- O atom on ethylbenzene-precovered Ru(10-15), 1.8 PhEt per nm², 1.69 nm² cell, PhEt: ethylbenzene: rev-vdW-DF2 (remark: this method missed its lab check on clean surfaces; the clean surface's cell may differ in width) change in E_ads with respect to the pristine surface (positive = less strongly bound) -0.10 eV
- CO2* on CO-precovered Rh(211), 9.4 CO nm⁻², A = 1.07 nm²: RPBE//rev-vdW-DF2 (remark: the same calculation in rev-vdW-DF2 missed its lab check on clean surfaces; it binds differently on the clean surface) change in E_ads with respect to the pristine surface (positive = less strongly bound) -0.16 eV
- (CH3)2NNH2 on the Ir(111) surface at a hexafluoroacetylacetonate precoverage of 1.9 nm⁻², 1.61 nm² cell, hfac: hexafluoroacetylacetonate: rev-vdW-DF2 (remark: this method missed its lab check on clean surfaces; the clean surface's cell may differ in width) change in E_ads with respect to the pristine surface (positive = less strongly bound) -0.35 eV
- SiH(CH3)3 adsorbed on Mo(110) precovered with 8.0 Cl per nm², 1.12 nm² cell: r2SCAN+rVV10//rev-vdW-DF2 (remark: the same calculation in rev-vdW-DF2 missed its lab check on clean surfaces; an adsorbed state may be short-lived; it may split as it lands) change in E_ads with respect to the pristine surface (positive = less strongly bound) 0.15 eV
- adsorbed SiH3N(CH3)2 on tetragonal WSi2(112) (Si termination, 8.0 Cl/nm² preadsorbed), A = 1.24 nm²: r2SCAN+rVV10//rev-vdW-DF2 (remark: the same calculation in rev-vdW-DF2 missed its lab check on clean surfaces; the surface itself rearranges; the layer has a lower arrangement that the search missed; may include a further rebuilding of the surface; it binds differently on the clean surface) change in E_ads with respect to the pristine surface (positive = less strongly bound) 1.01 eV
- SiH2I2* on Si-terminated PtSi(011) (b < a < c) at a preadsorbed Si coverage of 15.8 nm⁻², A = 1.58 nm²: RPBE//rev-vdW-DF2 (remark: the same calculation in rev-vdW-DF2 missed its lab check on clean surfaces; the search may have missed a lower arrangement of the layer; it binds differently on the clean surface) change in E_ads with respect to the pristine surface (positive = less strongly bound) -0.01 eV
- SiH3SiHSiH3 adsorbed on Ni/Si-terminated NiSi(111) precovered with 1.9 Me-amd per nm², 1.54 nm² cell, Me-amd: N,N'-dimethylacetamidinate: optB88-vdW//rev-vdW-DF2 (remark: the same calculation in rev-vdW-DF2 missed its lab check on clean surfaces; the layer rearranges into a higher form than its reference, and a lower one may exist; the search may have missed a lower arrangement of the layer; the clean surface's cell may differ in width) change in E_ads with respect to the pristine surface (positive = less strongly bound) 0.11 eV
- SiH2I on Si-terminated NbSi2(10-12) with 7.8 preadsorbed CH3O per nm², A = 1.53 nm²: rev-vdW-DF2 (remark: this method missed its lab check on clean surfaces; the surface itself rearranges; the layer rearranges into a higher form than its reference, and a lower one may exist; an adsorbed state may be short-lived; a bond is so stretched that an adsorbate may be little more than its pieces; the clean surface was searched harder than the layer) change in E_ads with respect to the pristine surface (positive = less strongly bound) 1.77 eV
- Ni(CO)4 on Ni-terminated δ-Ni2Si(100) (b < a < c setting) with 3.8 CO nm⁻² preadsorbed, A = 1.05 nm²: rev-vdW-DF2 (remark: this method missed its lab check on clean surfaces; the layer rearranges into a higher form than its reference, and a lower one may exist; it may split as it lands; an adsorbed state may be short-lived) change in E_ads with respect to the pristine surface (positive = less strongly bound) 0.34 eV
- SiH2I2 on MnP-type RhSi(011) (axes b < a < c), Si termination, precovered with 8.2 I per nm², A = 1.58 nm²: RPBE//rev-vdW-DF2 (remark: the same calculation in rev-vdW-DF2 missed its lab check on clean surfaces; an adsorbed state may be short-lived; it may split as it lands; it binds differently on the clean surface) change in E_ads with respect to the pristine surface (positive = less strongly bound) -0.03 eV
- SiHCl3 adsorbed on the Si-terminated Mo3Si(110) surface pre-covered by 16.3 O nm⁻², A = 1.35 nm²: r2SCAN+rVV10//rev-vdW-DF2 (remark: the same calculation in rev-vdW-DF2 missed its lab check on clean surfaces; the surface itself rearranges; the layer rearranges into a lower form than its reference; the search may have missed a lower arrangement of the layer; may include a further rebuilding of the surface; it binds differently on the clean surface) change in E_ads with respect to the pristine surface (positive = less strongly bound) 0.06 eV
- atomic H adsorbed on Si-terminated tetragonal MoSi2(112) precovered with 1.8 C6H6 per nm², 1.65 nm² cell: rev-vdW-DF2 (remark: this method missed its lab check on clean surfaces; an adsorbed state may be short-lived; the clean surface's cell may differ in width) change in E_ads with respect to the pristine surface (positive = less strongly bound) 0.16 eV